Simulation summary

crystal & symmetry & system & method & remark & substitution energy [eV] \\
\hline
hafnium zirconium nitride (HfZr4N4) & I4/m, #87 & Ta-for-Hf substitution (TaHf), 1 out of 4 & PET-OMAD-S (machine-learned potential) & - & 0.88 \\
magnesium silver indium fluoride (MgAg2InF7) & Imma, #74 & Al-for-In substitution (AlIn), 1 out of 4 & GGA-PBEsol & - & -4.30 \\
MgScIrPt & P4mm & Zn substituting for Mg, 1 in 8 & HSE06 hybrid DFT & - & 0.41 \\
vanadium tin germanide (V6SnGe) & Pm-3, #200 & Ga-for-Sn substitution (Ga_Sn), 1 out of 4 & GGA-PBEsol & - & -0.45 \\
Zr2Ru3In intermetallic & P4/mmm, #123 & Au-for-Ru substitution (AuRu) (next to 6 Ru and 8 Zr), 1 out of 12 & GGA-PBEsol & doubtful & 0.13 \\
sodium zinc phosphide (NaZnP) & P6_3/mmc, #194 & Al-for-Zn substitution (AlZn), 1 out of 8 & SevenNet-0 (machine-learned potential) & - & -0.01 \\
Sr2Rh2Ga3 & C2/m & Ni substituting for Rh, 1 in 8 & HSE06 hybrid DFT & - & 1.01 \\
barium nickel oxide (Ba3NiO4) & R-3c, #167 & F-for-O substitution (FO) (next to 6 Ba), 1 out of 16 & AM05 & doubtful: it includes the strain energy of another functional's geometry & -1.82 \\